Task: estimate the binary-encounter-Bethe (BEB) theory on G0W0 levels//ωB97X-D3(BJ) result for gaseous Mo(C6H6)(CO)3 (name: (benzene)tricarbonylmolybdenum) (remark: not checked against measurements).
Answer: ionization rate constant Kiz for Maxwellian electrons at Te = 2 eV 1.9e-15 m³/s, ionization rate constant Kiz for Maxwellian electrons at Te = 3 eV 1e-14 m³/s, ionization rate constant Kiz for Maxwellian electrons at Te = 5 eV 4.9e-14 m³/s and ionization rate constant Kiz for Maxwellian electrons at Te = 10 eV 2.2e-13 m³/s

Task: estimate the binary-encounter-Bethe (BEB) theory on G0W0 levels//ωB97X-D3(BJ) result for gaseous AlH2(NHtBu) (name: (tert-butylamido)dihydridoaluminium) (remark: not checked against measurements).
Answer: ionization rate constant Kiz for Maxwellian electrons at Te = 2 eV 4.2e-16 m³/s, ionization rate constant Kiz for Maxwellian electrons at Te = 3 eV 3.6e-15 m³/s, ionization rate constant Kiz for Maxwellian electrons at Te = 5 eV 2.4e-14 m³/s and ionization rate constant Kiz for Maxwellian electrons at Te = 10 eV 1.3e-13 m³/s

Task: estimate the binary-encounter-Bethe (BEB) theory on G0W0 levels//ωB97X-D3(BJ) result for gaseous FeF2 (name: iron difluoride) (remark: not checked against measurements).
Answer: ionization rate constant Kiz for Maxwellian electrons at Te = 2 eV 4.1e-17 m³/s, ionization rate constant Kiz for Maxwellian electrons at Te = 3 eV 5e-16 m³/s, ionization rate constant Kiz for Maxwellian electrons at Te = 5 eV 4.5e-15 m³/s and ionization rate constant Kiz for Maxwellian electrons at Te = 10 eV 2.9e-14 m³/s

Task: estimate the binary-encounter-Bethe (BEB) theory on G0W0 levels//ωB97X-D3(BJ) result for gaseous MoF4Cl2 (name: dichlorotetrafluoromolybdenum) (remark: not checked against measurements).
Answer: ionization rate constant Kiz for Maxwellian electrons at Te = 2 eV 1.2e-16 m³/s, ionization rate constant Kiz for Maxwellian electrons at Te = 3 eV 1.4e-15 m³/s, ionization rate constant Kiz for Maxwellian electrons at Te = 5 eV 1.2e-14 m³/s and ionization rate constant Kiz for Maxwellian electrons at Te = 10 eV 8.1e-14 m³/s

Q: What does binary-encounter-Bethe (BEB) theory on G0W0 levels//ωB97X-D3(BJ) give for gaseous RuO2I2 (name: diiododioxoruthenium) (remark: not checked against measurements)?
A: The ionization rate constant Kiz for Maxwellian electrons at Te = 2 eV is 6.9e-16 m³/s, the ionization rate constant Kiz for Maxwellian electrons at Te = 3 eV is 5.2e-15 m³/s, the ionization rate constant Kiz for Maxwellian electrons at Te = 5 eV is 3.1e-14 m³/s and the ionization rate constant Kiz for Maxwellian electrons at Te = 10 eV is 1.4e-13 m³/s.

Task: estimate the binary-encounter-Bethe (BEB) theory on Hartree-Fock orbitals with an ωB97M-V threshold result for gaseous RhCp(NCMe) (name: (acetonitrile)(cyclopentadienyl)rhodium) (remark: not checked against measurements).
Answer: ionization rate constant Kiz for Maxwellian electrons at Te = 2 eV 8.6e-16 m³/s, ionization rate constant Kiz for Maxwellian electrons at Te = 3 eV 5.4e-15 m³/s, ionization rate constant Kiz for Maxwellian electrons at Te = 5 eV 3.1e-14 m³/s and ionization rate constant Kiz for Maxwellian electrons at Te = 10 eV 1.5e-13 m³/s

Q: What does binary-encounter-Bethe (BEB) theory on Hartree-Fock orbitals with an ωB97M-V threshold give for gaseous Ge(dmae)2 (name: bis(2-dimethylaminoethoxo)germanium) (remark: not checked against measurements)?
A: The ionization rate constant Kiz for Maxwellian electrons at Te = 2 eV is 1.1e-15 m³/s, the ionization rate constant Kiz for Maxwellian electrons at Te = 3 eV is 6.9e-15 m³/s, the ionization rate constant Kiz for Maxwellian electrons at Te = 5 eV is 4e-14 m³/s and the ionization rate constant Kiz for Maxwellian electrons at Te = 10 eV is 2.1e-13 m³/s.

Task: estimate the binary-encounter-Bethe (BEB) theory on Hartree-Fock orbitals with an ωB97M-V threshold result for gaseous BH2(NiPr2) (name: (diisopropylamino)borane) (remark: not checked against measurements).
Answer: ionization rate constant Kiz for Maxwellian electrons at Te = 2 eV 3.2e-16 m³/s, ionization rate constant Kiz for Maxwellian electrons at Te = 3 eV 2.9e-15 m³/s, ionization rate constant Kiz for Maxwellian electrons at Te = 5 eV 2.1e-14 m³/s and ionization rate constant Kiz for Maxwellian electrons at Te = 10 eV 1.3e-13 m³/s